First-principles data

Q: What does r2SCAN give for a free-standing [110] NW (diameter 0.55 nm) of gold (Fm-3m) (4 atoms in one repeat length)?
A: The DOS at E_F is 0.277 states/(eV atom).

Q: What does HSE06 (partly with r2SCAN force constants) + T-matrix and Boltzmann transport give for interstitial F (F_i) in zinc-blende indium arsenide (1×10²⁰ cm⁻³ of defects in the -1 charge state, neglecting phonon-carrier scattering) (remark: the same calculation in r2SCAN missed its lab check on dopants that give free carriers; the defect's scattering is probably a little low)?
A: The suppression of the phonon thermal conductivity at 300 K is 34 % and the defect contribution to the thermal resistivity at 300 K is 19 m K/kW.

Task: estimate the ωB97M-V//ωB97X-D3(BJ) result for the gas-phase dissociation AsH(SiH3)⁺ (rearranged) → AsH⁺ + SiH3 (remark: not checked against measurements).
Answer: energy change on dissociation at 0 K 4.02 eV

Q: What does HISS give for Mg on Si's site next to interstitial H in α-quartz SiO2 (P3221) (net spin 0 μB at charge +1 and 1 μB at charge 0, in a metastable form at charge +1) (remark: it has rearranged away from the named sites)?
A: The configuration coordinate displacement ΔQ for the +1/0 transition is 11.36 amu^½ Å and the peak atomic displacement for the +1/0 charge-state pair is 1.24 Å.

Q: What does HSE06 on r2SCAN geometries give for an O atom (bonded to 1 In and 3 Zn; 2.84 Å from the defect) at an O vacancy (charge 0; the missing O was bonded to 1 Ga and 2 Zn; nearest metals Ga at 1.4 Å, Zn at 1.6 Å, Zn at 2.4 Å, Zn at 3.2 Å and In at 3.5 Å) in low-density a-InGaZnO4 (ρ = 5.24 g/cm³) (remark: such values missed their lab check; a learned potential made the glass)?
A: The oxygen-17 quadrupolar coupling C_Q is -2.39 MHz.

Task: estimate the r2SCAN result for an O atom (bonded to 3 In and 1 Zn; 3.22 Å from the defect) at an O vacancy (charge +2; the missing O was bonded to 3 In and 1 Zn; nearest metals Zn at 2.5 Å, In at 2.6 Å, In at 2.7 Å, In at 2.7 Å and In at 3.0 Å) in amorphous indium zinc oxide with an atomic In:Zn ratio of 5:1 (remark: not checked against measurements; a learned potential made the glass; without the cell's charged background, about 0.2 eV higher per unit of positive charge; with the core hole its sign may differ).
Answer: initial-state O 1s core-level binding energy shift relative to the O average in the defect-free film 0.78 eV and initial-state O 1s core-level shift (CLS) from the same atom's binding energy in the pristine structure 0.65 eV

Task: estimate the ωB97M-V//ωB97X-D3(BJ) result for the gas-phase ion-pair formation e⁻ + SiH3CH2SiH2Me → SiH3CH2SiH2⁺ (rearranged) + CH3⁻ + e⁻ (parent molecule: 1,3-disilabutane) (remark: not checked against measurements).
Answer: thermodynamic threshold (T = 0 K) 10.32 eV

Task: estimate the RPBE//rev-vdW-DF2 result for CH3C(C)C(CH)CH2* dissociation to CH3C(C)C(C)CH2* + H* at the (10-15) surface of ruthenium.
Answer: barrier height from the adsorbed reactant to the transition state 0.01 eV

Task: estimate the scalar-relativistic r2SCAN result for an isolated pair of neutral Cs and Tl atoms (lowest electronic state found).
Answer: ε_HOMO(R = 0.9 Å) -2.43 eV, ε_HOMO(R = 1 Å) -2.68 eV, ε_HOMO(R = 1.1 Å) -2.97 eV, ε_HOMO(R = 1.2 Å) -3.17 eV, ε_HOMO(R = 1.3 Å) -3.28 eV and ε_HOMO(R = 1.4 Å) -3.32 eV

Q: What does PBEsol on HSE06 geometries give for a vacancy of Sn in rutile SnO2 (P42/mnm) (charge -1, spin 1/2, about C1 symmetry, nucleus: Sn with 6 O at 2.04 to 2.09 Å, 4.13 Å from the atom with the most spin) (remark: the state is in doubt; the isotropic part lacks core polarization)?
A: The a_iso(¹¹⁹Sn) is 22.9 MHz and the anisotropic ¹¹⁹Sn hyperfine coupling constant b (A∥ = a + 2b) is -2.16 MHz.

Task: estimate the PBEsol + defect scattering theory result for Al on Mo's site in Mo (Im-3m).
Answer: specific residual resistivity (dilute limit) 4.92 μΩ cm per at.%

Q: What does DD-RSH-CAM give for interstitial Al (Al_i) in boron carbide (Cm)?
A: The d_NN(Al–C) at q = +3 is 1.87 Å, the d_NN(Al–B) at q = +1 is 1.93 Å, the d_NN(Al–C) at q = -1 is 1.91 Å, the d_NN(Al–C) at q = -2 is 1.95 Å and the d_NN(Al–C) at q = -3 is 1.94 Å.